crystal; space group; case; theory; remark; result
amorphous 10:1:1 indium-gallium-zinc oxide; -; In atom (bonded to 5 O at 2.04 to 2.30 Å), quenched, defect-free, sample ID 4; r2SCAN with semicore states; "such values missed their lab check, which had only other elements; a learned potential made the glass"; nuclear quadrupole interaction constant C_Q(¹¹⁵In) -365 MHz
TaB; Cmcm; (111) top surface, current along [10-1], single crystal with fully diffuse surfaces; r2SCAN + a Boltzmann size-effect model; "not checked against measurements; its bulk resistivity comes from a calculation that missed its lab check"; "electrical resistivity as a 5 nm thin film at 295 K 22.2 uOhm cm; electrical resistivity as a 10 nm thin film at 295 K 16.3 uOhm cm; electrical resistivity as a 20 nm thin film at 295 K 13.0 uOhm cm"
the gas-phase silylation AlF3 + Si2H6 → Al(SiH3)F2 + SiH3F; -; -; ωB97M-V//ωB97X-D3(BJ); not checked against measurements; "reaction enthalpy ΔH_r (298 K) 34.6 kJ/mol; Gibbs free energy of reaction at 100 °C and 1 bar 27.2 kJ/mol; Gibbs free energy of reaction at 200 °C and 1 bar 25.8 kJ/mol; Gibbs free energy of reaction at 300 °C and 1 bar 24.5 kJ/mol; Gibbs free energy of reaction at 400 °C and 1 bar 23.3 kJ/mol"
alpha-aluminium oxide; R3̄c; B_O defect; HSE; -; "most positive thermodynamically stable charge state 5 e; lowest value of q among the stable charge states -3 e"